Calculated properties

With vdW-DF-cx, we obtain for a two-dimensional structure of SnMgSSe (+2.25% biaxial strain in its plane) (remark: doubtful) an E<sub>vac</sub> − E<sub>CBM</sub> of 4.55 eV. With MS2, we obtain for a two-dimensional structure of zinc diiodide an E<sub>vac</sub> − E<sub>CBM</sub> of 4.01 eV. Calculations on a sheet of AgF with HSE06 yield an E<sub>vac</sub> − E<sub>CBM</sub> of 5.13 eV. With SCAN, we obtain for a sheet of Sb4S3Se3 (+4% biaxial strain in its plane) (remark: doubtful) an E<sub>vac</sub> − E<sub>CBM</sub> of 4.91 eV. With HSE06, we obtain for a sheet of InB3N2P2 (remark: doubtful) an E<sub>vac</sub> − E<sub>CBM</sub> of 3.64 eV. With r²SCAN, we obtain for a two-dimensional structure of In<sub>2</sub>BrI (remark: doubtful) an E<sub>vac</sub> − E<sub>CBM</sub> of 4.87 eV. Calculations on a two-dimensional structure of GaB<sub>3</sub>N<sub>2</sub>P<sub>2</sub> (+2% uniaxial strain in its plane, at right angles to a shortest lattice vector) with PBEsol (remark: doubtful) yield an E<sub>vac</sub> − E<sub>CBM</sub> of 3.65 eV. With LDA, we obtain for a two-dimensional structure of GeSb<sub>2</sub>Se<sub>4</sub> (remark: doubtful) an E<sub>vac</sub> − E<sub>CBM</sub> of 4.97 eV.